Calculated properties

Crystal; Symmetry; Theory; ΔHf [eV atom⁻¹]
SrAl2; I41/amd; PET-MAD-S 1.6 (machine-learned potential); -0.26